First-principles data

Within DFT (PBEsol), lead replacing antimony in silver antimony telluride (space group I4_1/amd, No. 141) (1 out of 8) (remark: doubtful) is found to have a substitution energy E_sub of -0.42 eV.
Within LDA+SOC, the (11-20) face of Cs2NaMnH6 (space group P-3m1, No. 164) (t_film = 9.3 Å) (remark: doubtful: it includes the strain energy of another functional's geometry) is found to have an E_surf of 0.27 J m-2.
Within DFT (PBEsol), vanadium replacing niobium in NbMnFeAl (space group F-43m, No. 216) (1 out of 8) is found to have a substitution energy E_sub of -0.07 eV.
Within r2SCAN meta-GGA, K3Ag3As2 (space group R-3m) is found to have an electron effective mass of 0.28 m0.
Ba3FeNb2O9 (space group P-3m1, No. 164) was studied in PBEsol+DMFT, where its largest persistent d-electron local moment in the paramagnet equals 3.827 μ_B and its maximum short-time (τ = 0) d-shell moment equals 3.858 μ_B.
Experiment gives undoped GeS2 (phase not stated) a band gap of 3.4 eV. Cobalt replacing germanium in germanium disulfide (space group P4_2/nmc, No. 137) (1 out of 8) was studied in HSE06+D3(BJ) (remark: doubtful: the moment doesn't fit the electron count, so bands are partly filled on this k-mesh), where its calculated maximum gap around the Fermi energy equals 1.090 eV, its calculated energy of the lowest unoccupied state relative to the highest occupied state equals 0.000 eV, its net spin magnetic moment per cell equals 2.5 μ_B and its maximum atom-resolved spin moment equals 2.231 μ_B.
Within HSE06 hybrid DFT, ZrCu3 (space group P63/mmc) (remark: doubtful: it includes the strain energy of another functional's geometry) is found to have a formation energy from the elements of -0.02 eV atom⁻¹.
A neutral sulfur monovacancy in SnPt2SSe5 (space group P3m1, No. 156) (36-atom cell, chemical potentials of the pure elements) was studied in r2SCAN+D3(BJ), where its E_f equals 2.20 eV.
MgHgSe2 (space group I-42d) was studied in HSE06 hybrid DFT, where its calculated lowest direct band-gap energy E_dir equals 1.640 eV.
Bismuth replacing iridium in CuAu-type NbIr (1 out of 16) was studied in r2SCAN+SOC, where its electronic DOS in a window of about ±0.4 eV centered on the Fermi energy equals 0.705 states/eV per atom.
Within r2SCAN meta-GGA, the (111) surface of Rb2RuI6 (space group Fm-3m) (6.4 Å film) (remark: doubtful) is found to have a work function of 5.47 eV.
Tantalum replacing molybdenum (next to 6 S) in Mo3ReS6Se2 (space group Imm2, No. 44) (1 out of 6) was studied in HSE06+D3(BJ), where its electronic DOS in a window of about ±0.4 eV centered on the Fermi energy equals 0.106 states/eV per atom.
Within WC, the (11-20) face of In5NP3As (space group R3m, No. 160) (t_film = 8.1 Å) is found to have an EA of 4.27 eV.
Within WC, the (100) face of W5Ag (space group Cmmm, No. 65) (t_film = 9.1 Å) is found to have an electronic DOS in a window of about ±0.2 eV centered on the Fermi energy of 1.018 states/eV per atom.
Within DFT (PBEsol), the (010) face of ordered Cd0.6Hg0.4Se0.4Te0.6 (space group Cm, No. 8) (t_film = 6.7 Å) is found to have an EA of 4.13 eV.
Within mTASK, a sheet of tetragonal BiOBr (space group P4/nmm) (1 layer) is found to have an EA of 3.83 eV.